Calculations on the reaction Ge-Se + NH3 → Ge-NH2 + H-Se of one molecule with one Ge-Se bond in amorphous GeSe2 (at one 2.4 Å bond picked for a low product, with the attacked Ge bonded to 4 Se, and the leaving Se to 1 Se and 1 Ge at an angle of 108° to the bond, before the molecule comes) with r²SCAN+rVV10 (remark: a learned potential made the glass) yield a Bader charge of the attacked Ge of 0.94 e and a Bader charge of the leaving Se of -0.17 e.